Simulation summary

| formula | space group | method | result |
|---|---|---|---|
| Y2CdHg | P4/mmm | PBEsol | cell volume per atom 25 Å3/atom |
| ordered Zr0.75Ti0.25N | Pm-3m, cubic | PBEsol | computed bandgap 0.0 eV |